Computed values

- BeSnAsP [Cc]: AMSET without the carriers' screening of phonons (r2SCAN's bands fitted to HSE06's, with spin-orbit coupling) POP share of the total electron scattering rate at 900 K (pure crystal) 87 %, AMSET peak σS² along the most favourable axis divided by σS² along the least favourable axis at equal n-type doping and 900 K 1.5, n-type PF_max at 900 K (AMSET, best axis) 69.8 μW/(cm K²), electrical conductivity σ calculated with AMSET for 10¹⁹ cm⁻³ electron doping at 900 K 84 S/cm, electron mobility at n = 10¹⁹ cm⁻³ and 900 K (AMSET) 53 cm² V⁻¹ s⁻¹
- Ba2CeS4 [Pbam]: AMSET without the carriers' screening of phonons (r2SCAN's bands fitted to HSE06's, with spin-orbit coupling) POP share of the total electron scattering rate at 900 K (pure crystal) 99 %, AMSET peak σS² along the most favourable axis divided by σS² along the least favourable axis at equal n-type doping and 900 K 18.8, n-type PF_max at 900 K (AMSET, best axis) 1.3 μW/(cm K²), electrical conductivity σ calculated with AMSET for 10¹⁹ cm⁻³ electron doping at 900 K 0.00 S/cm, electron mobility at n = 10¹⁹ cm⁻³ and 900 K (AMSET) 0.0 cm² V⁻¹ s⁻¹
- KBaBiUO7 [P2_1/m]: AMSET without the carriers' screening of phonons (r2SCAN's bands fitted to HSE06's, with spin-orbit coupling) POP share of the total electron scattering rate at 900 K (pure crystal) 100 %, AMSET peak σS² along the most favourable axis divided by σS² along the least favourable axis at equal n-type doping and 900 K 3.0, n-type PF_max at 900 K (AMSET, best axis) 0.9 μW/(cm K²), electrical conductivity σ calculated with AMSET for 10¹⁹ cm⁻³ electron doping at 900 K 1 S/cm, electron mobility at n = 10¹⁹ cm⁻³ and 900 K (AMSET) 1 cm² V⁻¹ s⁻¹
- Sc6MoO12 [R-3]: AMSET without the carriers' screening of phonons (r2SCAN's bands fitted to HSE06's, with spin-orbit coupling) POP share of the total electron scattering rate at 900 K (pure crystal) 11 %, AMSET peak σS² along the most favourable axis divided by σS² along the least favourable axis at equal n-type doping and 900 K 4.1, n-type PF_max at 900 K (AMSET, best axis) 2.4 μW/(cm K²), electrical conductivity σ calculated with AMSET for 10¹⁹ cm⁻³ electron doping at 900 K 1 S/cm, electron mobility at n = 10¹⁹ cm⁻³ and 900 K (AMSET) 0.0 cm² V⁻¹ s⁻¹
- AgZn2GaTe4 [I-42m], temperature: 900, bands: hse06, carriers: electrons, doping: 19: AMSET without the carriers' screening of phonons (r2SCAN's bands fitted to HSE06's, with spin-orbit coupling) POP share of the total electron scattering rate at 900 K (pure crystal) 89 %, polar optical phonon scattering rate of electrons in the pure crystal at 900 K 57.6 per ps, electrical conductivity σ calculated with AMSET for 10¹⁹ cm⁻³ electron doping at 900 K 182 S/cm, n-type Seebeck coefficient S (10¹⁹ cm⁻³, 900 K, AMSET) -187 μV/K
- chalcopyrite MgSnSb2, temperature: 900, bands: hse06, carriers: electrons, doping: 19: AMSET without the carriers' screening of phonons (r2SCAN's bands fitted to HSE06's, with spin-orbit coupling) POP share of the total electron scattering rate at 900 K (pure crystal) 79 %, polar optical phonon scattering rate of electrons in the pure crystal at 900 K 33.0 per ps, n-type Seebeck coefficient S (10¹⁹ cm⁻³, 900 K, AMSET) -320 μV/K
- Sn4Te3Se [Pm], temperature: 900, bands: hse06, carriers: electrons, doping: 19: AMSET without the carriers' screening of phonons (r2SCAN's bands fitted to HSE06's, with spin-orbit coupling) POP share of the total electron scattering rate at 900 K (pure crystal) 70 %, polar optical phonon scattering rate of electrons in the pure crystal at 900 K 84.8 per ps, n-type Seebeck coefficient S (10¹⁹ cm⁻³, 900 K, AMSET) -366 μV/K
- Sc2SeS2 [Immm]: AMSET without the carriers' screening of phonons (r2SCAN's bands fitted to HSE06's, with spin-orbit coupling) POP share of the total electron scattering rate at 900 K (pure crystal) 97 %, AMSET peak σS² along the most favourable axis divided by σS² along the least favourable axis at equal n-type doping and 900 K 1.8, n-type PF_max at 900 K (AMSET, best axis) 24.2 μW/(cm K²), electrical conductivity σ calculated with AMSET for 10¹⁹ cm⁻³ electron doping at 900 K 13 S/cm, electron mobility at n = 10¹⁹ cm⁻³ and 900 K (AMSET) 8 cm² V⁻¹ s⁻¹
- NaAgSb2 [Pna2_1], temperature: 900, carriers: electrons, doping: 19: DFT-r2SCAN POP share of the total electron scattering rate at 900 K (pure crystal) 81 %, polar optical phonon scattering rate of electrons in the pure crystal at 900 K 71.9 per ps, electron deformation potential 1.8 eV, electronic relative permittivity εel provided to AMSET 14.7, static permittivity entered in the AMSET transport calculation 17.1, effective POP energy 13 meV
- MgCd7Te16 [P-1]: AMSET without the carriers' screening of phonons (r2SCAN's bands fitted to HSE06's, with spin-orbit coupling) POP share of the total electron scattering rate at 900 K (pure crystal) 94 %, AMSET peak σS² along the most favourable axis divided by σS² along the least favourable axis at equal n-type doping and 900 K 1.1, n-type PF_max at 900 K (AMSET, best axis) 12.9 μW/(cm K²), electrical conductivity σ calculated with AMSET for 10¹⁹ cm⁻³ electron doping at 900 K 16 S/cm, electron mobility at n = 10¹⁹ cm⁻³ and 900 K (AMSET) 10 cm² V⁻¹ s⁻¹
- ZnSb2 [P21/c], temperature: 900, bands: hse06, carriers: electrons, doping: 19: AMSET without the carriers' screening of phonons (r2SCAN's bands fitted to HSE06's, with spin-orbit coupling) POP share of the total electron scattering rate at 900 K (pure crystal) 76 %, polar optical phonon scattering rate of electrons in the pure crystal at 900 K 27.3 per ps, electrical conductivity σ calculated with AMSET for 10¹⁹ cm⁻³ electron doping at 900 K 129 S/cm, n-type Seebeck coefficient S (10¹⁹ cm⁻³, 900 K, AMSET) -411 μV/K
- Ag2MgSnTe4 [I-4], temperature: 900, bands: hse06, carriers: electrons, doping: 19: AMSET without the carriers' screening of phonons (r2SCAN's bands fitted to HSE06's, with spin-orbit coupling) POP share of the total electron scattering rate at 900 K (pure crystal) 83 %, polar optical phonon scattering rate of electrons in the pure crystal at 900 K 74.9 per ps, n-type Seebeck coefficient S (10¹⁹ cm⁻³, 900 K, AMSET) -329 μV/K
- MgHgCd2S4 [I-42m]: AMSET without the carriers' screening of phonons (r2SCAN's bands fitted to HSE06's, with spin-orbit coupling) POP share of the total electron scattering rate at 900 K (pure crystal) 96 %, AMSET peak σS² along the most favourable axis divided by σS² along the least favourable axis at equal n-type doping and 900 K 1.1, n-type PF_max at 900 K (AMSET, best axis) 3.5 μW/(cm K²), electrical conductivity σ calculated with AMSET for 10¹⁹ cm⁻³ electron doping at 900 K 45 S/cm, electron mobility at n = 10¹⁹ cm⁻³ and 900 K (AMSET) 28 cm² V⁻¹ s⁻¹
- CuInSiTe4 [I-4], temperature: 900, bands: hse06, carriers: electrons, doping: 19: AMSET without the carriers' screening of phonons (r2SCAN's bands fitted to HSE06's, with spin-orbit coupling) POP share of the total electron scattering rate at 900 K (pure crystal) 88 %, polar optical phonon scattering rate of electrons in the pure crystal at 900 K 96.3 per ps, electrical conductivity σ calculated with AMSET for 10¹⁹ cm⁻³ electron doping at 900 K 33 S/cm, n-type Seebeck coefficient S (10¹⁹ cm⁻³, 900 K, AMSET) -447 μV/K
- AgGaTeS [Pna21], temperature: 900, bands: hse06, carriers: electrons, doping: 19: AMSET without the carriers' screening of phonons (r2SCAN's bands fitted to HSE06's, with spin-orbit coupling) POP share of the total electron scattering rate at 900 K (pure crystal) 93 %, polar optical phonon scattering rate of electrons in the pure crystal at 900 K 95.5 per ps, n-type Seebeck coefficient S (10¹⁹ cm⁻³, 900 K, AMSET) -213 μV/K
- PbSn3Se4 [Pm], temperature: 900, bands: hse06, carriers: electrons, doping: 19: AMSET without the carriers' screening of phonons (r2SCAN's bands fitted to HSE06's, with spin-orbit coupling) POP share of the total electron scattering rate at 900 K (pure crystal) 92 %, polar optical phonon scattering rate of electrons in the pure crystal at 900 K 144.7 per ps, electrical conductivity σ calculated with AMSET for 10¹⁹ cm⁻³ electron doping at 900 K 54 S/cm, n-type Seebeck coefficient S (10¹⁹ cm⁻³, 900 K, AMSET) -364 μV/K